Computed values

rev-vdW-DF2 predicts that CHOH adsorbed on Al/Co-terminated CoAl(110) (remark: some starts fell apart, so it may be short-lived) has a shortest C–Co bond length between adsorbate and surface of 1.92 Å, a shortest C–Al bond length between adsorbate and surface of 2.34 Å, a shortest O–Al bond length between adsorbate and surface of 1.94 Å, an adsorbate C–H bond length of 1.10 Å, an adsorbate C–O bond length of 1.56 Å and an adsorbate O–H bond length of 0.98 Å. rev-vdW-DF2 predicts that CH2C(C)NH2 adsorbed on Co(0001) has a shortest C–Co bond length between adsorbate and surface of 1.85 Å, a maximum C-C bond length within the adsorbate of 1.46 Å, a maximum C–H bond distance in the adsorbate of 1.13 Å, an adsorbate C–N bond length of 1.37 Å and an adsorbate N–H bond length of 1.02 Å.